metathesis reaction MoI<sub>4</sub> + Zn(C<sub>2</sub>H<sub>5</sub>)<sub>2</sub> → Mo(C<sub>2</sub>H<sub>5</sub>)I<sub>3</sub> + Zn(C<sub>2</sub>H<sub>5</sub>)I in the gas phase | ωB97X-D3(BJ) | length of the new molybdenum–carbon bond in the first reaction product 2.04 Å | Mayer bond order of the new Mo-C bond in the first product 1.08 | first product's Hirshfeld charge on molybdenum 0.42 e | distance between the newly bonded Zn and I atoms in the second product 2.42 Å | Mayer bond order between the newly bonded Zn and I atoms in the second product 1.10 | q<sub>Hirshfeld</sub>(Zn) in product 2 0.45 e
product complex (PC) for the ligand exchange Mo(CH<sub>2</sub>CHCH<sub>2</sub>)<sub>4</sub>(g) + AlH<sub>3</sub>(g) → MoH(CH<sub>2</sub>CHCH<sub>2</sub>)<sub>3</sub>(g) + AlH<sub>2</sub>(CH<sub>2</sub>CHCH<sub>2</sub>)(g), total electron spin 0 | ωB97X-D3(BJ) | r(Mo–C) of the scissile bond 4.17 Å | molybdenum-carbon bond order from Mayer analysis for the bond that the reaction breaks 0.02 | r(Al–H) of the scissile bond 1.71 Å | aluminum-hydrogen bond order from Mayer analysis for the bond that the reaction breaks 0.44 | Mo-H bond distance (bond that forms during the reaction) 1.78 Å | MBO of the Mo–H bond that forms in the reaction 0.50